Simulation summary

formula; method; remark; result
Ba0.5Ca0.5TiO3/SrHf0.25Ge0.75O3 heterostructure, coherently strained to (001)-oriented Ba0.5Ca0.5TiO3; a dielectric-dependent hybrid with spin–orbit coupling; this method failed a lab check: barrier for electrons; CBO (SrHf0.25Ge0.75O3 − Ba0.5Ca0.5TiO3) 0.917 eV
In0.8125Ga0.1875As/InAs0.6875P0.3125 on InAs0.6875P0.3125(001); HSE06 with spin–orbit coupling; -; "CBO (InAs0.6875P0.3125 − In0.8125Ga0.1875As) 0.112 eV; VBO (In0.8125Ga0.1875As − InAs0.6875P0.3125) 0.124 eV; calculated E_g(In0.8125Ga0.1875As) 0.369 eV; calculated E_g(InAs0.6875P0.3125) 0.605 eV"
AlAs0.0625Sb0.9375/GaAs0.3125Sb0.6875 on InAs(001); HSE06 with spin–orbit coupling; -; "CBO (GaAs0.3125Sb0.6875 − AlAs0.0625Sb0.9375) -0.717 eV; VBO (AlAs0.0625Sb0.9375 − GaAs0.3125Sb0.6875) -0.395 eV; calculated E_g(AlAs0.0625Sb0.9375) 1.465 eV; calculated E_g(GaAs0.3125Sb0.6875) 0.353 eV"
AlAs0.125P0.8125Sb0.0625/Ge heterostructure, coherently strained to (110)-oriented GaAs; HSE06 with spin–orbit coupling; this method failed a lab check: barrier for electrons; CBO (Ge − AlAs0.125P0.8125Sb0.0625) 0.223 eV
In0.875Al0.125As0.625P0.375/InP heterostructure, coherently strained to (001)-oriented InP; HSE06 with spin–orbit coupling; -; "CBO (InP − In0.875Al0.125As0.625P0.375) 0.125 eV; VBO (In0.875Al0.125As0.625P0.375 − InP) 0.297 eV; calculated E_g(In0.875Al0.125As0.625P0.375) 0.963 eV; calculated E_g(InP) 1.384 eV"
AlGaSb (87.5% Al)/InGaSb (18.75% In) heterostructure, coherently strained to (001)-oriented GaSb; HSE06 with spin–orbit coupling; -; "CBO (In0.1875Ga0.8125Sb − Al0.875Ga0.125Sb) -0.518 eV; VBO (Al0.875Ga0.125Sb − In0.1875Ga0.8125Sb) -0.451 eV; calculated E_g(Al0.875Ga0.125Sb) 1.394 eV; calculated E_g(In0.1875Ga0.8125Sb) 0.425 eV"
YInO3/Y0.5Bi0.5ScO3 heterostructure, coherently strained to (001)-oriented PbSnO3; a dielectric-dependent hybrid with spin–orbit coupling; this method failed a lab check: barrier for electrons; CBO (Y0.5Bi0.5ScO3 − YInO3) -0.023 eV
BaHf0.75Ge0.25O3/BaSnO3 heterostructure, coherently strained to (001)-oriented NdScO3; a dielectric-dependent hybrid with spin–orbit coupling; this method failed a lab check: barrier for electrons; CBO (BaSnO3 − BaHf0.75Ge0.25O3) -2.610 eV
GaAs/In0.0625Al0.9375As0.75P0.25 heterostructure, coherently strained to (001)-oriented GaAs; HSE06 with spin–orbit coupling; -; "CBO (In0.0625Al0.9375As0.75P0.25 − GaAs) 0.036 eV; VBO (GaAs − In0.0625Al0.9375As0.75P0.25) 0.625 eV; calculated E_g(GaAs) 1.304 eV; calculated E_g(In0.0625Al0.9375As0.75P0.25) 1.965 eV"
ZnSeTe (68.75% Te)/HgCdSe (68.75% Hg) heterostructure, coherently strained to (001)-oriented GaSb; HSE06 with spin–orbit coupling; -; "CBO (Hg0.6875Cd0.3125Se − ZnSe0.3125Te0.6875) -1.751 eV; VBO (ZnSe0.3125Te0.6875 − Hg0.6875Cd0.3125Se) 0.237 eV; calculated E_g(ZnSe0.3125Te0.6875) 1.699 eV; calculated E_g(Hg0.6875Cd0.3125Se) 0.185 eV"
In0.6875Ga0.3125As0.5P0.5/InP heterostructure, coherently strained to (001)-oriented InP; HSE06 with spin–orbit coupling; -; "CBO (InP − In0.6875Ga0.3125As0.5P0.5) 0.167 eV; VBO (In0.6875Ga0.3125As0.5P0.5 − InP) 0.272 eV; calculated E_g(In0.6875Ga0.3125As0.5P0.5) 0.945 eV; calculated E_g(InP) 1.384 eV"
ZnCdSe (87.5% Zn)/ZnSTe (50% Te) heterostructure, coherently strained to (001)-oriented GaAs; HSE06 with spin–orbit coupling; -; "CBO (ZnS0.5Te0.5 − Zn0.875Cd0.125Se) 0.512 eV; VBO (Zn0.875Cd0.125Se − ZnS0.5Te0.5) -0.497 eV; calculated E_g(Zn0.875Cd0.125Se) 2.139 eV; calculated E_g(ZnS0.5Te0.5) 2.154 eV"
Si0.375Ge0.625/Ge0.9375Sn0.0625 on Si0.375Ge0.625(110); HSE06 with spin–orbit coupling; -; "CBO (Ge0.9375Sn0.0625 − Si0.375Ge0.625) -0.107 eV; VBO (Si0.375Ge0.625 − Ge0.9375Sn0.0625) -0.527 eV; calculated E_g(Si0.375Ge0.625) 0.958 eV; calculated E_g(Ge0.9375Sn0.0625) 0.325 eV"
CdS0.3125Se0.6875/GaSb on GaSb(110); HSE06 with spin–orbit coupling; this method failed a lab check: barrier for electrons; CBO (GaSb − CdS0.3125Se0.6875) 0.692 eV
Al0.125Ga0.875As0.875P0.125/GaAs on GaAs(110); HSE06 with spin–orbit coupling; -; "CBO (GaAs − Al0.125Ga0.875As0.875P0.125) -0.106 eV; VBO (Al0.125Ga0.875As0.875P0.125 − GaAs) -0.108 eV; calculated E_g(Al0.125Ga0.875As0.875P0.125) 1.518 eV; calculated E_g(GaAs) 1.304 eV"
AlSb/InGaSb (25% In) heterostructure, coherently strained to (001)-oriented InP0.4375Sb0.5625; HSE06 with spin–orbit coupling; -; "CBO (In0.25Ga0.75Sb − AlSb) -0.687 eV; VBO (AlSb − In0.25Ga0.75Sb) -0.448 eV; calculated E_g(AlSb) 1.397 eV; calculated E_g(In0.25Ga0.75Sb) 0.261 eV"